## In2Ga3P2Sb3 in Imm2
SCAN results
remark: doubtful: it includes the strain energy of another functional's geometry
mixing enthalpy with respect to Imm2 In₅P₂Sb₃ and Imm2 Ga₅P₂Sb₃: -6.337 meV/atom